EuGe2-type CaSi2 [P-3m1] by DFT-PBEsol -> C13 36.63 GPa, C33 67.69 GPa, C44 42.58 GPa, Poisson's ratio from the Hill-averaged bulk and shear moduli 0.273, polycrystalline P-wave velocity 6.498 km/s, vt (polycrystal) 3.629 km/s
FrKCl2 [R-3m] by r2SCAN+D3(BJ) -> cell volume per atom 37 A^3/atom
Sn2GeSe3 [P3m1] by SOGGA11 (remark: doubtful: differences from other cells or methods may come from unequal k-meshes, smearings or other settings) -> arithmetic mean of the Voigt and Reuss shear moduli 33.42 GPa, aggregate Young's modulus Y (VRH) 86.75 GPa, C11 114.6 GPa, C12 30.72 GPa, C13 64.92 GPa, C33 96.36 GPa
YPd2ZnGa2 [P-3m1] by PET-OMat-S (machine-learned potential) -> compression modulus 96 GPa
B2NSb [I-42d] by PET-MAD-S 1.6 (machine-learned potential) -> E_form 0.4 eV per atom
CsAlTe2 [C2/c] by DFT (r2SCAN) -> calculated direct band gap 2.737 eV
K2GeBr4 [C2/m] by PET-MAD-S 1.6 (machine-learned potential) -> softest optical mode frequency at q = 0 (negative if unstable) -67.37 1/cm
PdInSn [P42/mmc] by optB86b-vdW -> E_form -0.4 eV per atom